First-principles data

Task: estimate the ωB97X-D3(BJ) result for the post-reaction complex of the ligand exchange WO(CH3)Cl3 + Al(CH3)3 → WO(CH3)2Cl2 + Al(CH3)2Cl in the gas phase (singlet spin state).
Answer: W-Cl distance (bond that the reaction breaks) 2.66 Å, W-Cl Mayer bond order (bond that the reaction breaks) 0.46, Al-C distance (bond that the reaction breaks) 3.65 Å, Al-C Mayer bond order (bond that the reaction breaks) 0.00, W-C distance (bond that the reaction forms) 2.13 Å and W-C Mayer bond order (bond that the reaction forms) 1.10

Task: estimate the r²SCAN ΔSCF on r²SCAN+rVV10 geometries result for a surface O atom (bonded to H and 2 Zr; donating an H bond to S; 0.1 Å above the adsorbate-free surface's top heavy atom) beside reacted MeSH (split into CH3S (on Zr) and H (on O)) on clean monoclinic ZrO2(-111) slab (at a coverage of 0.75/nm²) (remark: its lab check passed, but had no case like this; other products may be lower).
Answer: core-level O 1s binding energy (from the vacuum level of the adsorbate-free surface, calibrated to one measured line) 536.49 eV, core-level O 1s binding-energy shift (relative to the substrate's own line) 1.34 eV, initial-state part of the O 1s shift (relative to the substrate's own line) 0.35 eV and final-state (screening) part of the O 1s shift (relative to the substrate's own line) 0.99 eV

Task: estimate the RPBE result for Ta diffusion along the (11-23)[1-100] symmetric tilt grain boundary in hcp Ru (remark: the same calculation in r2SCAN missed its lab check).
Answer: energy of the substitutional Ta above the most stable state of Ta there 0.00 eV, energy of the pair of substitutional Ta and a vacancy on Ru sites above the most stable state of Ta there 1.46 eV and energy of the Ta interstitial or interstitialcy above the most stable state of Ta there 1.55 eV

Task: estimate the r²SCAN+rVV10 result for P21/c HfO2 with 6.25% of the cations replaced by Mg and 6.25% by Mo (relaxed lattice parameters and positions (zero stress), one Hf28Mg2Mo2O64 SQS, no configurational averaging) (remark: not checked against measurements).
Answer: energy relative to the polar Pca21 phase -36.8 meV per formula unit

Q: What does r²SCAN on HSE06 geometries give for In on Ga's site next to Mg on Ga's site in β-Ga2O3 [C2/m] (charge 0, spin 1/2, on the Ga site with 6 O at a mean 2.00 Å and the Ga site with 6 O at a mean 2.00 Å, about C1 symmetry, nucleus: Ga with 6 O at 1.93 to 2.09 Å, 2.09 Å from the atom with the most spin) (remark: the isotropic part lacks core polarization; in a test radical the isotropic part was over 25% off the all-electron value)?
A: The isotropic ⁶⁹Ga hyperfine coupling a is -42.1 MHz and the axial ⁶⁹Ga hyperfine coupling b (A∥ = a + 2b) is 0.52 MHz.

Q: What does r2SCAN meta-GGA give for cleavage along the (01-12) plane of Mg (magnesium metal) [#194] (stepped cut, 3.17 × 15.06 Å cell) (remark: not checked against measurements)?
A: The relaxed work of separation (both faces together, for the lowest structure found in r2SCAN) is 1.57 J/m².

Task: estimate the DD-RSH-CAM result for the Si interstitial in Bi3SbTe6 [#166] (ordered alloy) (remark: a lower state may be missing; a further charge may be stable; a charge may not be stable; this method missed its lab check).
Answer: highest stable charge 4 e

Task: estimate the rev-vdW-DF2 result for adsorbed SiHCl2 on NiSi(111) (mixed Ni/Si termination, Cl precoverage 6.9 nm⁻²) (1.16 nm² surface supercell).
Answer: net Bader charge on the adsorbate -0.15 e, work function change on adsorption -0.01 eV and highest harmonic wavenumber of the adsorbate 1432 cm-1

Task: estimate the r2SCAN meta-GGA result for Pd segregated at the Σ9 (114)[1-10] symmetric tilt grain boundary in fcc Cu (optimal segregation site, A = 1.08 nm² per solute atom).
Answer: shortest Pd-Cu distance from the solute 2.58 Å, Bader charge of the Pd solute -0.36 e and Voronoi volume of the Pd solute 13.2 Å³

Task: estimate the DD-PBE0 on HSE06 geometries result for substitutional Ti on the Si site next to the O interstitial in 4H-silicon carbide (4H polytype, charge -1, spin 1/2, on the quasi-cubic site of Si, about Cs symmetry, nucleus: Ti with 1 O at 1.95 Å and 4 C at 2.03 to 2.08 Å, part of the defect and with the most spin) (remark: transition-metal guests' couplings missed their lab check; this charge is never the stable one; sensitive to the k-mesh; much of the isotropic part may be the PAW potential's error; rough, as it's sensitive to the k-mesh; the orbital term is left out, and may be large).
Answer: isotropic ⁴⁷Ti hyperfine coupling a 4.08 MHz

Task: estimate the r²SCAN ΔSCF on HSE06 geometries result for an added Sn atom (bonded to 3 O at 2.07 to 2.28 Å; 0.8 Å into the amorphous InGa3Zn2O8 from the interface) at Sn on Ga's site with added H (charge 0; 1.1 Å into the amorphous InGa3Zn2O8 from the interface) in a stack of amorphous Al2O3/amorphous InGa3Zn2O8 heterostructure (remark: atoms' shifts narrowly missed their lab check; one small model of the interface).
Answer: core-level Sn 3d5/2 binding energy (from the valence band maximum of amorphous InGa3Zn2O8, calibrated to one measured line) 484.44 eV

Q: What does TASK on r²SCAN+rVV10 geometries give for a parallel-plate capacitor of wurtzite-type Al0.67Sc0.33N(0001) with both Pt(111) plates grounded (8 cation planes thick, ordered alloy with zigzag chains of the rarer cation, fcc Pt strained to fit the film, abrupt single-domain model, with W in place of the metal of the electrode's first plane at its top interface, at the top electrode) (remark: the same calculation in r2SCAN+rVV10 missed its lab check; an electrode reconstructed; includes any change in the interface's bonding)?
A: The change in the electron barrier on polarization switching (pointing away from the electrode minus toward it) is -0.94 eV.